Calculations on the (0001) facet of MoTe₃O₉ (R3̄, rhombohedral) with r2SCAN+rVV10 yield an E_surf of 0.27 J/m². With r²SCAN, we obtain for LuBiS₃ (Pnma, orthorhombic) a G of 30 GPa and a Young's modulus E of 77 GPa. Calculations on WSi₂ (tungsten disilicide) (C222, orthorhombic) with r²SCAN yield a formation energy per atom of -0.29 eV/atom. Experimentally, WSi2 (I4/mmm) has a formation enthalpy of -94.1 kJ/mol (298 K). With r²SCAN, we obtain for protoenstatite (magnesium metasilicate) a G of 70 GPa and a Young's modulus E of 174 GPa. When MgSiO3 (Pbcn) is measured, the shear modulus is 63 GPa (protoenstatite, 298 K, isotropic average). When MgSiO3 (phase not stated) is measured, the Young's modulus is 90 GPa (ceramic).